Calculated properties

* tetragonal Pt3Ir5 (space group P4/mmm, tetragonal), at p = 5 GPa: PET-MAD-S 1.6 (machine-learned potential) (remark: without LO-TO splitting) highest Γ-point phonon frequency 210 cm-1
* hexagonal Pd2Si3 (space group P63/mmc, hexagonal): AM05 elastic stiffness coefficient c33 279.7 GPa, elastic stiffness coefficient c44 39.74 GPa, polycrystalline Poisson's ratio ν (Hill average) 0.409
* trigonal Al3Ga2InSb6 (space group P3m1, trigonal), at p = 3 GPa: DFT-HSE06 (remark: without LO-TO splitting) highest Γ-point phonon frequency 350 cm-1
* HfTi2NbN4 (space group Pmm2): HSE12+SOC electronic density of states near the Fermi level (within about 0.2 eV) 0.349 states/eV per atom
* trigonal Ga6Se5S (space group P3m1, trigonal), under uniaxial strain of +2.4% in the [1-100] direction, other dimensions fixed: r2SCAN+D3(BJ) energy relative to the unstrained structure 4.441 meV/atom, uniaxial tensile stress (negative in compression) 2.419 GPa
* tetragonal Al8As3N5 (space group I-4m2, tetragonal): DFT-r2SCAN electronic density of states near the Fermi level (within about 0.4 eV) 0.146 states/eV per atom, mixing energy relative to AlAs and AlN in the F-43m structure 435.4 meV/atom
* monoclinic Zn2SrCs2Se3S (space group Cm, monoclinic): PET-OMat-S (machine-learned potential) average volume per atom 32 Å³ per atom
* tetragonal Ir3Si (space group I4/mcm, tetragonal): DFT-PBEsol calculated energy gap 0.0 eV
* tetragonal PtGdLiGe2 (space group I-4m2, tetragonal): SevenNet-l3i5 (machine-learned potential) (remark: without LO-TO splitting) highest Γ-point phonon frequency 372 cm-1
* rhombohedral CaLi4N2 (space group R-3m, rhombohedral): DFT-r2SCAN density 1.866 g/cm³, mean NN distance 2.122 Å, a-axis length 3.675 Å, unit-cell edge length c 21.87 Å, ⟨dNN⟩ (Ca site, 2-fold coordination) 2.266 Å
* cubic RhMnTiGe (space group F-43m, cubic), biaxial ε∥ = +0.8%, (001) plane: PBEsol+DMFT largest long-lived d-shell local moment in the paramagnetic state 0.104 μ_B, largest instantaneous d-electron local moment 1.815 μ_B
* cubic RhAsSe (space group P213, cubic): DFT-PBEsol average volume per atom 17 Å³ per atom
* orthorhombic Bi2Zr2ZnMg (space group Imma, orthorhombic): PET-OMAD-S (machine-learned potential) polycrystalline transverse sound velocity 1.861 km s⁻¹, elastic Debye temperature θD 216.7 K
* Pb2Sn2Se2STe (space group Pmmm): mBEEF (remark: doubtful: the cell and its end members may not have kept one structure) mixing energy relative to Pb2Sn2Se3Te and Pb2Sn2S3Te in the Pmmm structure 3.061 meV/atom
* tetragonal HgBa2Te2F2 (space group P-4m2, tetragonal): DFT-PBEsol average volume per atom 27 Å³ per atom
* hexagonal AuAgRb2S2 (space group P-6m2, hexagonal): PET-MAD-S 1.6+D3(BJ) (machine-learned potential) average volume per atom 26 Å³ per atom